{"formula": "Rh1 Sn1", "sg": "#194", "case": "using the PtSn cell parameters", "xc": "DFT-PBE", "D(EF) [states/eV per atom]": 0.500, "mean Fermi velocity ⟨vF⟩ [10⁵ m/s]": 6.236}
{"formula": "Ca2 In1 O6 V1", "sg": "#12", "xc": "PBE+U", "a [Å]": 9.538, "cell length b [Å]": 5.587, "lattice constant c [Å]": 5.576, "β (conventional cell) [°]": 124.4}
{"formula": "Pt12ZnAl3", "sg": "P4/mmm", "xc": "TPSS", "DOS within ~0.4 eV of EF [states/eV per atom]": 0.657}
{"formula": "Ca6 Ge1 N2 Si1", "sg": "#225", "xc": "DFT (LDA)", "bulk modulus B0 [GPa]": 68}
{"formula": "ordered WSe₁.₂₅Te₀.₇₅", "sg": "#156", "xc": "DFT (LDA)", "computed E_gap [eV]": 0.00}
{"formula": "Cd3In", "sg": "Immm", "case": "+0.8% uniaxial strain along [100]", "xc": "PET-MAD-S 1.6 (machine-learned potential)", "average volume per atom [A^3/atom]": 23.4}
{"formula": "Ba1 Ca1 O6 Ti2", "sg": "#123", "case": "uniaxial strain ε = +1.6% along [110]", "xc": "CHGNet 0.3.0 (machine-learned potential)", "average volume per atom [A^3/atom]": 12.5}
{"formula": "Ti1 W1", "sg": "#65", "case": "+2% biaxial strain parallel to (001)", "xc": "revPBE", "wavenumber of the lowest-lying optical phonon at the Brillouin zone centre (negative if imaginary) [cm^-1]": 147.0}
{"formula": "Na3SbO4", "sg": "P-43n", "case": "+1% biaxial strain in the (111) plane", "xc": "PET-OMat-S (machine-learned potential)", "strain energy [meV/atom]": 0.488, "direction-averaged in-plane stress σip (positive for tension) [GPa]": 0.374}
{"formula": "F9 Fe2 Mg1 Rb3", "sg": "#194", "xc": "PBE+U", "average volume per atom [A^3/atom]": 15.3}
{"formula": "ordered Ge₀.₂₅Si₀.₇₅", "sg": "#156", "case": "(101̄0)-plane biaxial strain: +2%, cell clamped out of plane", "xc": "PET-OMat-S (machine-learned potential)", "wavenumber of the lowest-lying optical phonon at the Brillouin zone centre (negative if imaginary) [cm^-1]": 96.90}
{"formula": "As1 F1 Hg2", "sg": "#160", "case": "at a pressure of 3 GPa", "xc": "CHGNet 0.3.0 (machine-learned potential)", "average volume per atom [A^3/atom]": 19.4}